formula  space group  theory  result
RbK2AmV2O8  P-3m1, trigonal  r²SCAN  quadrupole coupling size (K) 1.45 MHz; highest NQR line (K) 0.726 MHz; field gradient Vzz (V) -2.64 ×10²¹ V/m²; field gradient's asymmetry (V) 0.00; quadrupole coupling size (V) 3.32 MHz; highest NQR line (V) 0.712 MHz
MnVTe3  P21/m  r²SCAN+rVV10  quadrupole coupling size (V) 1.92 MHz; highest NQR line (V) 0.411 MHz
SrIrGa3Al  Pmma, orthorhombic  r²SCAN  quadrupole coupling size (Al) 26.2 MHz; highest NQR line (Al) 7.83 MHz
PuPdIn  P6_3/mmc, hexagonal  r²SCAN  quadrupole coupling size (In) 150 MHz; highest NQR line (In) 24.9 MHz
Sc2NiPt9  P4/mmm, tetragonal  r²SCAN  quadrupole coupling size (Ni) 9.28 MHz; highest NQR line (Ni) 4.67 MHz
Ca2Cu7Al  P-4m2  r²SCAN  quadrupole coupling size (Al) 3.12 MHz; highest NQR line (Al) 0.935 MHz
ScHfCoSi2  C2/m, monoclinic  r²SCAN  quadrupole coupling size (Hf) 1050 MHz; highest NQR line (Hf) 214 MHz; field gradient Vzz (Co) 4.80 ×10²¹ V/m²; field gradient's asymmetry (Co) 0.84; quadrupole coupling size (Co) 48.8 MHz; highest NQR line (Co) 9.67 MHz
Mn2Pd6Sb  C2/m, monoclinic  r²SCAN  quadrupole coupling size (Sb) 56.0 MHz; highest NQR line (Sb) 15.1 MHz